First-principles data

## zircon-type TmVO4
DD-r2SCANH results
remark: 4f levels left out
excess of the least direct gap over the band gap by DD-r2SCANH: 0.00 eV